PBEsol ΔSCF on HSE06 geometries predicts that an Al atom (bonded to 4 O at 1.71 to 1.81 Å; 2.5 Å from the defect's centre; 4.2 Å into the amorphous Al2O3 from the interface at the N face (000-1) of Al0.25Ga0.75N) at an O vacancy (charge +1; spin moment 1 μB; 3.2 Å into the amorphous Al2O3 from the interface at the N face (000-1) of Al0.25Ga0.75N) in a stack of Al2O3 on Al0.25Ga0.75N(0001) (remark: atoms' shifts narrowly missed their lab check; one small model of the interface; the glass has partly ordered; the frozen core made Al's shifts 12% off in test molecules) has an initial-state contribution to the Al 2p core-level shift relative to the same atom without the defect of 0.28 eV and a final-state relaxation contribution to the Al 2p BE shift vs. the same atom with no defect of -0.14 eV.